First-principles data

* TiB2 (space group P6/mmm), substitutional zinc on the titanium site: r²SCAN (remark: not checked against measurements; may not be converged with the cell's size) defect formation energy of dissolved Zn, chemical potentials fixed by bulk Zn and bulk Ti 5.01 eV
* Ca solute at the CSL-matched Cu(111)‖Ru(0001) interface, A = 0.72 nm² per solute, coincidence lattice of 13:12 surface meshes, azimuthal rotation 16.1°, Ru strained by -2.7% and -2.7%: r²SCAN (remark: this method missed its lab check; an idealized interface, with no sites tried inside the Ru; the conductor would break within itself first) change in Griffith work of interfacial separation per solute atom (Rice-Wang, negative if embrittling), solute on the ruthenium fracture surface -2.41 eV, ΔW_sep (solute on the Ru fracture surface) -0.54 J/m^2
* CuAu-I ordered InGaAs2 (space group P-4m2), Si on Ga's site next to a vacancy of As, In and Ga in alternate (001) planes (the real alloy is mostly random), charge 0, Cs symmetry, local vibrational mode: the 2nd highest of 3: RPBE at r2SCAN's lattice harmonic frequency calculated in the 64-atom host supercell with one k-point 300 cm⁻¹
* aqueous etch step in which H3PO4 cleaves the Si-O bond of Si(OH)2-O in the ring cluster Si(OH)2O(SiH2O) used to model strained SiO2, 3 additional explicit water molecules, 1 M etchant, associative mechanism: ωB97M-V/C-PCM//B3LYP-D4 (remark: this method missed its lab check; no saddle was found, so a constrained structure stands in for it) free energy at 25 °C of the transition state TS2 for Si–O cleavage with 3-fold H transfer relative to the reactants at infinite separation 13.6 kJ/mol
* breaking of the silicon-silicon bond in Si(OH)3-SiH2SiH3 (a molecular model of silicon) by the HF2⁻ ion in water, 3 additional explicit water molecules, 1 M etchant, associative mechanism: r2SCAN-D4/SMD//B3LYP-D4 (remark: this method missed its lab check) effective activation Gibbs energy at 25 °C (maximum rise above the lowest preceding minimum, reactants included) 47.7 kJ/mol, log10 of the Eyring rate constant per bond (s⁻¹) at 25 °C and 1 M etchant 4.4
* a single C adatom on monolayer 1T-PtSe2: r2SCAN+rVV10 (remark: not checked against measurements; the adatom is metastable, as it's lower once it enters or rearranges the surface) adsorption energy relative to the free atom (negative = bound) -3.262 eV
* alpha-Al2O3 (space group R-3c), substitutional silicon on the aluminum site next to substitutional hafnium on the aluminum site, charge +1, spin 1/2, about C3 symmetry, nucleus: Si with 3 O at 1.68 Å, part of the defect and with the most spin: PBEsol on HSE06 geometries (remark: this charge is never the stable one; the isotropic part lacks core polarization) isotropic hyperfine interaction with the ²⁹Si nucleus -1273 MHz, silicon-29 dipolar hyperfine coupling constant (A∥ − A_iso)/2 -42.5 MHz
* SiO2 on polar Al0.25Ga0.75N surfaces, Ga atom (bonded to 3 N at 2.17 to 2.27 Å; 0.0 Å from the defect's centre; 0.2 Å into the Al0.25Ga0.75N from the interface at the metal face (0001) of Al0.25Ga0.75N) at a Ga dangling bond (backed by three N) (charge -1; 0.2 Å into the Al0.25Ga0.75N from the interface at the metal face (0001) of Al0.25Ga0.75N) in a stack: r2SCAN ΔSCF on HSE06 geometries (remark: atoms' shifts narrowly missed their lab check; one small model of the interface) ΔE_B(Ga 2p) relative to the same atom in the defect-free system -1.48 eV
* anatase (TiO2), substitutional nitrogen on the oxygen site next to substitutional nitrogen on the oxygen site, charge +1, spin 1/2, about Cs symmetry, nucleus: Ti with 4 O at 1.84 to 1.93 Å and 2 N at 1.90 to 2.23 Å, 2.23 Å from the atom with the most spin: PBEsol on HSE06 geometries (remark: this charge is never the stable one) ∫(ρ↑ − ρ↓) dV over the atom's Voronoi cell 0.019 electrons
* monoclinic ZrO2 (space group P21/c), Si on Zr's site next to Sr on Zr's site, charge -1, spin 1/2, about C1 symmetry, nucleus: Zr with 7 O at 2.07 to 2.28 Å, 2.17 Å from the atom with the most spin: r2SCAN on HSE06 geometries (remark: this charge is never the stable one) ∫(ρ↑ − ρ↓) dV over the atom's Voronoi cell -0.002 electrons
* 4H-SiC, substitutional phosphorus on the silicon site next to substitutional magnesium on the silicon site, 4H polytype, charge 0, spin 1/2, on the quasi-cubic site of Si and the quasi-cubic site of Si, about C1 symmetry, nucleus: C with 4 Si at 1.88 to 1.90 Å, 2.87 Å from the atom with the most spin: DD-PBE0 on HSE06 geometries carbon-13 contact hyperfine coupling 13.9 MHz, axial component b of the carbon-13 hyperfine tensor (A∥ = a + 2b) 6.40 MHz, ∫(ρ↑ − ρ↓) dV over the atom's Voronoi cell 0.058 electrons
* bilayer of MoSiGeN4 (N-Ge-N-Mo-N-Si-N from the bottom) on MoSiGeN4 (N-Si-N-Mo-N-Ge-N from the bottom) midway between AbBcBbA BaAcAaB and AbBcBbA CbBaBbC stacking, stacking listed bottom to top, anions in uppercase: r2SCAN+rVV10 (remark: not checked against measurements) ΔE relative to AbBcBbA BaAcAaB stacking 33.89 meV per unit cell, interlayer gap Δz between the interfacial atomic planes 2.944 Å